First-principles data

CoIn (P6/mmm) / DFT-r2SCAN / site magnetic moment (max.) 1.72 Bohr magnetons / magnetisation μ0M 0.52 T / Fermi-level spin polarization magnitude 54 % / energy change from FM to the most stable non-FM ordering 8 meV per magnetic atom
DyRu2Si2 (I4/mmm) / r2SCAN with the coupling to phonons / electronic heat capacity coefficient calculated with r2SCAN, after any correction for spin-orbit interaction 6.21 mJ/(mol K²)
NaAu2Ga (3 0 1) (Pnma) / DFT-r2SCAN / WF 3.83 eV
Rb2PbO3 (Cmc2_1) / a photodiode's simulation (drift-diffusion, with HSE06's gap and AMSET on r2SCAN's bands) / photodiode f_3dB 1.04 GHz / product of 3 dB bandwidth and QE 1.04 GHz / saturation photocurrent density 54.8 A/cm² / photodiode quantum efficiency (QE) at 193 nm 100 %
Zr5Se4 (I4/m) / DFT-r2SCAN / calculated bandgap 0.00 eV
CaPd2Si (1 0 1) (Pnma) / DFT-r2SCAN / WF 2.91 eV
La2InTe (R-3m) / DFT-r2SCAN / calculated bandgap 0.00 eV
CoPSe (cobalt phosphoselenide) (Pbca) / phonons at Γ and the response to a field (r2SCAN+rVV10) / εs (AMSET input) 22.4 / ħω_po 49 meV
ordered Cd0.5Zn0.5GeAs2 (I-4) / r2SCAN+rVV10 / magnetic moment per atom 0.00 Bohr magnetons per atom
KNa2GaS3 (P21/c) / DFT-HSE06 / calculated bandgap 3.97 eV
MgZnSnO4 (Imma) / DD-r2SCANH with spin-orbit coupling / calculated bandgap 5.26 eV
Ti3InB (Pm-3m) / DFT-r2SCAN / theoretical density 5.54 g/cm³ / signed distance to the hull of all other phases (positive above) 21 meV/atom / cohesive energy 5.00 eV atom⁻¹ / N(EF) 0.29 per eV per atom